Computed values

AuGe4Rh3Y2 (P-4m2, tetragonal) / r2SCAN / minimum Rh–Ge interatomic distance 2.38 Å / minimum Au–Ge interatomic distance 2.56 Å / minimum Y–Rh interatomic distance 3.21 Å
Bi2PdSn3Sr3 (P-62m, hexagonal) / r²SCAN+rVV10 / CIELAB lightness 74 / redness (a*) 0.00 / CIELAB b* -7 / chroma in the CIE L*a*b* colour space 7
ZnInGaSe3S (P1) / r²SCAN+rVV10 / stiffness coefficient c44 35.2 GPa / stiffness coefficient c55 34.9 GPa / stiffness coefficient c66 30.7 GPa / stiffness coefficient c14 0.3 GPa / stiffness coefficient c15 3.2 GPa / stiffness coefficient c16 -1.9 GPa
Al3Sc7 (Immm, orthorhombic) / r2SCAN / average QTAIM atomic volume of Sc 15.0 Å³ / average QTAIM atomic volume of Al 35.7 Å³
CF3I (Cmce, orthorhombic) / r²SCAN+rVV10 / C 2p orbital occupancy per atom 1.4 / occupied C 2p band center relative to the valence band maximum -8.32 eV / I 5p orbital occupancy per atom 4.9 / occupied I 5p band center relative to the valence band maximum -1.11 eV / F 2p orbital occupancy per atom 5.2 / occupied F 2p band center relative to the valence band maximum -6.01 eV
BrErO4W (P-1, triclinic) / r2SCAN / atomic volume 17.5 Å³ per atom
BaGaIn2Sn (Imm2, orthorhombic) / r2SCAN / main component Vzz of the EFG tensor at Ba -2.31 ×10²¹ V/m² / asymmetry parameter of the electric field gradient at Ba 0.34 / size of the Ba NMR quadrupolar coupling CQ 13.2 MHz / position of the highest-frequency peak in the barium NQR spectrum 6.73 MHz / main component Vzz of the EFG tensor at Ga 5.28 ×10²¹ V/m² / asymmetry parameter of the electric field gradient at Ga 0.80
BiGaLa2 (Cmcm, orthorhombic) / r²SCAN+rVV10 / average QTAIM atomic volume of La 26.1 Å³ / average QTAIM atomic volume of Ga 33.0 Å³ / average QTAIM atomic volume of Bi 46.1 Å³